{"compound": "Ge1 Ni1 Pt1 Si1", "space_group": "P2_1", "system": "2/2 SL", "method": "LDA", "mean bond length at the Si site for 8-fold coordination [Å]": 2.510, "mean bond length at the Ge site for 8-fold coordination [Å]": 2.580}
{"compound": "Ni2 Pt1 Ru1 Si4", "space_group": "Pm", "method": "PBE", "mean bond length at the Si site for 8-fold coordination [Å]": 2.497}
{"compound": "ordered PdSi0.5Ge0.5", "space_group": "Pmc2_1", "system": "1/1 SL", "method": "r2SCAN", "mean bond length at the Si site for 8-fold coordination [Å]": 2.624}
{"compound": "Ge1 Pd1 Pt1 Si1", "space_group": "Pc", "system": "2/2 SL", "method": "PBE", "mean bond length at the Si site for 8-fold coordination [Å]": 2.627, "mean bond length at the Ge site for 8-fold coordination [Å]": 2.712}